Simulation summary

Task: estimate the dielectric-dependent r2SCAN hybrid on r2SCAN geometries result for Ge on Si's site at the Lomer edge dislocation in Si (space group Fd-3m) (Burgers vector 1/2⟨110⟩, line along ⟨110⟩, glide plane (001), core structure: 5/7 ring, one defect per 15.4 Å of line) (remark: the same calculation in r2SCAN missed its lab check; the crystal between the cell's cores is strongly sheared).
Answer: defect–dislocation binding energy for q = 0, positive for attraction 0.20 eV